Calculated properties

tetragonal RuPt4Pd intermetallic (P4/mmm), (110) slab, film 7.7 angstroms in thickness; r2SCAN; work function: 5.5 eV